DFT results

When a surface Rh atom (bonded to 9 Rh, and to Si of the adsorbate; 0.1 Å above the adsorbate-free surface's top heavy atom) beside reacted SiCl4 (split into Cl3Si (on Rh) and Cl (on Rh)) on adsorbate-free Rh (111) facet (surface concentration Γ = 1.01 nm⁻²) is calculated with RPBE ΔSCF on r2SCAN+rVV10 geometries (remark: its lab check passed, but had no case like this; other products may be lower), the Rh 3d5/2 core-electron binding energy (CEBE) from E$_{F}$ on a scale anchored to one measured line is 307.18 eV and the ΔE$_{B}$(Rh 3d5/2) relative to the substrate line is -0.04 eV.